* BSe, sheet, two layers, turned 180°, Se over Se: HSE06+D3 calculated direct gap E$_{g}$,dir 4.060 eV, bilayer E$_{bind}$ per unit area 0.171 J/m^2
* cadmium(II) bromide, sheet, bilayer, parallel stacking, Br over Br: PBEsol+D3 calculated direct gap E$_{g}$,dir 3.049 eV
* MgSnSi$_{2}$O$_{6}$, sheet, bilayer, 0° twist, Sn atop Si: HSE12 calculated direct gap E$_{g}$,dir 3.996 eV
* PbAt$_{2}$, sheet, bilayer, 0° twist, At atop Pb: hybrid DFT (HSE06) calculated direct gap E$_{g}$,dir 2.558 eV
* VSe2H, sheet, two layers, parallel, Se over Se: HSE06+D3 calculated direct gap E$_{g}$,dir 2.563 eV, bilayer E$_{bind}$ per unit area 0.265 J/m^2
* scandium sesquiselenide, sheet, bilayer, 0° twist, Se atop Sc: DFT (r2SCAN) calculated direct gap E$_{g}$,dir 2.292 eV
* ZrSeHI, sheet, two layers, parallel, Se over H: HLE17 calculated direct gap E$_{g}$,dir 0.503 eV
* Ag$_{2}$BrI, sheet, 2L, θ = 180°, I-over-hollow registry: SCAN calculated direct gap E$_{g}$,dir 1.573 eV
* SnHgSe2, sheet: EV93 calculated direct gap E$_{g}$,dir 0.496 eV
* Sb$_{2}$S$_{2}$Te, sheet, bilayer, parallel stacking, S over S: r2SCAN+rVV10 calculated direct gap E$_{g}$,dir 1.231 eV
* Mg$_{2}$Ga$_{2}$S$_{5}$, sheet, bilayer, 0° twist, S over deeper-lying S: r2SCAN+D4 calculated direct gap E$_{g}$,dir 1.856 eV
* SiP, sheet: DFT (r2SCAN) calculated direct gap E$_{g}$,dir 2.565 eV
* Po$_{2}$Bi$_{2}$S, sheet, bilayer, 0° twist, Po atop Bi: HSE06+D3 calculated direct gap E$_{g}$,dir 0.959 eV, bilayer E$_{bind}$ per unit area 0.258 J/m^2
* Ge$_{2}$SeTe, sheet: LDA (VWN) calculated direct gap E$_{g}$,dir 1.149 eV
* HfSSe, sheet: rev-vdW-DF2 calculated direct gap E$_{g}$,dir 1.625 eV
* Ga$_{2}$TeSe, sheet, 180°-twisted bilayer, Se-on-Te stacking: HSEsol calculated direct gap E$_{g}$,dir 1.671 eV
* SrH2S2, sheet: r2SCAN+D3(BJ) calculated direct gap E$_{g}$,dir 4.594 eV
* InGaSe$_{2}$, sheet: HSE06+D3(BJ) calculated direct gap E$_{g}$,dir 2.531 eV
* gallium(II) selenide, sheet, bilayer, 180° twist, Se on top of Se: HSE06+D3 calculated direct gap E$_{g}$,dir 2.503 eV, bilayer E$_{bind}$ per unit area 0.136 J/m^2
* In$_{2}$SeS, sheet, bilayer, 0° twist, S atop In: HSE06@PBE calculated direct gap E$_{g}$,dir 1.908 eV
* nickel(IV) oxide, sheet, 180°-twisted bilayer, O-on-Ni stacking: HISS calculated direct gap E$_{g}$,dir 3.684 eV
* SiS2, sheet, two layers, parallel, S over S: HSE06+D3 calculated direct gap E$_{g}$,dir 2.919 eV, bilayer E$_{bind}$ per unit area 0.179 J/m^2
* Te$_{2}$As$_{2}$S, sheet, 180°-twisted bilayer, Te-on-S stacking: v2-sregTM calculated direct gap E$_{g}$,dir 1.040 eV
* GaTeSiAs, sheet, bilayer, 0° twist, Te atop Si: HSE06+D3 calculated direct gap E$_{g}$,dir 1.515 eV, bilayer E$_{bind}$ per unit area 0.209 J/m^2